According to ωB97M-V//ωB97X-D3(BJ), gaseous Ru(N(CH3)2)F4 has an energy of the quartet relative to the doublet of 20.4 kJ/mol.